First-principles data

Within r2SCAN on HSE06 geometries, a complex of a vacancy and the fluorine interstitial in diamond cubic silicon (Fd$\bar{3}$m, No. 227) (charge -1, spin 1, about C3v symmetry, nucleus: Si with 4 Si at 2.36 to 2.37 Å, 3.91 Å from the atom with the most spin, mean of 6 alike) (remark: the isotropic part lacks core polarization) is found to have an isotropic ²⁹Si hyperfine coupling a of -13.0 MHz and an axial ²⁹Si hyperfine coupling b (A∥ = a + 2b) of -1.58 MHz.